Calculated properties

Ru(0001) slab with an ordered (2×2) overlayer of O adatoms in threefold hcp positions (¼ monolayer), C atom (in C5O5W; bonded to O and W, and to 3 Ru of the surface; one of 2 alike) of reacted W(CO)6 (split into C5O5W (on Ru) and CO (on Ru)), areal coverage of 0.99 per square nanometer | r2SCAN+rVV10 (remark: other products may be lower) | bond length C-O 1.23 Å | bond length C-W 2.07 Å | shortest bond length C-Ru (to the surface) 2.26 Å | longest bond length C-Ru (to the surface) 2.33 Å | height above the adsorbate-free surface's top heavy atom 0.6 Å
bare monoclinic HfO2(001), C atom (in C2H3O; bonded to O and C, and to O of the surface) of reacted acetic acid (split into C2H3O (on Hf and O) and OH (on Hf)), coverage 0.95 per nm² | r2SCAN+rVV10 (remark: the surface is metastable, as it has a lower form; other products may be lower) | bond length C-O 1.24 Å | bond length C-C 1.49 Å | bond length C-O (to the surface) 1.28 Å | height above the adsorbate-free surface's top heavy atom 1.0 Å
quartz (silicon(IV) oxide) (P3<sub>2</sub>21, #154), aluminum-for-silicon substitution adjacent to a carbon-for-silicon substitution (AlSi–CSi), defect charge -1, C1 point symmetry | RPBE at r2SCAN's lattice | bond length C-O (the shortest at the defect) 1.332 Å
clean Mo(110), C atom (in CO; bonded to O, and to 3 Mo of the surface) of reacted tricarbonyl(2,3-dimethylbutadiene)ruthenium (split into C8H10O2Ru (on Mo) and CO (on Mo)), areal coverage of 0.89 per square nanometer | r2SCAN+rVV10 (remark: other products may be lower) | bond length C-O 1.23 Å | shortest bond length C-Mo (to the surface) 1.98 Å | longest bond length C-Mo (to the surface) 2.43 Å | height above the adsorbate-free surface's top heavy atom 1.5 Å